Calculated properties

We ran PBE+D3(BJ) on TaNbW₂S₄Se₄ (space group Pm, #6) (1/1 superlattice) and found that its formation enthalpy is -0.87 eV per atom.
When K₂AgP (space group Cmcm, #63) is calculated with HSE06, the computed energy band gap is 1.65 eV.
When Fe2Pt3PdNi2 (space group Pmm2) is calculated with SevenNet-0 (machine-learned potential), the formation enthalpy is -0.09 eV per atom.
We ran MACE-MPA-0 (machine-learned potential) on MnFePtNi (space group R3m) (remark: not the ground state) and found that its volume per atom is 12.9 Å³/atom.
When stannite copper manganese tin sulfide is calculated with GGA-PBE, the volume per atom is 20.7 Å³/atom.
When magnesium metasilicate (MgSiO₃) (space group C2/m, #12) is calculated with GGA-PBE, the unit-cell edge length a is 10.80 Å, the b-axis length is 2.828 Å, the length of lattice vector c is 6.389 Å, the volumetric mass density is 3.540 g/cm^3, the mean NN distance is 1.787 Å and the β angle of the conventional unit cell is 105.1 °. In experiments on MgSiO3 (orthoenstatite, Pbca), the density is 3.204 g/cm³ (calculated from X-ray cell).
We ran GGA-PBEsol on MnP-type palladium monogermanide (space group Pnma, #62) and found that its mean density of states in a window of roughly ±0.4 eV centred on EF is 0.279 states/eV per atom.
We ran PBE+D3(BJ) on an atomically thin sheet of hafnium(IV) selenide (HfSe₂) (bilayer, parallel stacking, Se over Se) and found that its EA is 5.55 eV.
When hafnium zirconate (HfZrO₄) (space group Pc, #7) (1/1 superlattice) is calculated with GGA-PBEsol, the mean separation ⟨d⟩ between hafnium and its 7 closest neighbors is 2.134 Å and the mean separation ⟨d⟩ between zirconium and its 7 closest neighbors is 2.155 Å.
When a sheet of InGaSe2 (two layers, turned 180°, Se over a hollow) is calculated with PBE+D3 (remark: doubtful), the EA is 4.80 eV.
When TaVNb₂As₂P₂ (space group Pmm2, #25) (1/1 superlattice) is calculated with PET-OMAD-S (machine-learned potential), the volume per atom is 15.7 Å³/atom.
When an atomically thin sheet of tungsten(IV) sulfide (WS₂) is calculated with PBE+D3(BJ), the ionization energy is 5.65 eV.